Crystal	Symmetry	Case	Functional	Result
La2AcBC2N	Cmcm	-	DFT (r2SCAN)	volume 18 Å³/atom
Cs5RbPtTe2	Pnma	-	r2SCAN+rVV10	bulk modulus 13 GPa
Lu2FeIr5B2(110) surface	P4/mbm	-	DFT (r2SCAN)	work function 4.1 eV
CsGaTe2	I4/mcm	-	DFT (r2SCAN)	calculated band gap 1.4 eV
MgSiSeS2	Cmc2_1	-	rev-vdW-DF2	energy of formation -0.9 eV/atom
Si2ON2 (disilicon dinitride oxide)	Cmc2_1	-	DFT (r2SCAN)	net moment 0.0 μB/atom
Na2PtSe2	Cmc2_1	-	r2SCAN+rVV10	energy of formation -1.0 eV/atom
AgBi5Nb4O18(100) surface	Pmc2_1	slab: large	the study of adsorption in HSE06 (starting from r2SCAN's structures)	adsorption energy of CO by HSE06 -0.88 eV